When BeTe (space group F-43m) (in shear on (111) along [11-2], other stresses relaxed) is calculated with DFT (r2SCAN), the shortest Be-Te distance (among the unstrained crystal's neighbours, at the highest stress) is 2.41 Å and the longest Be-Te distance (among the unstrained crystal's neighbours, at the highest stress) is 2.70 Å.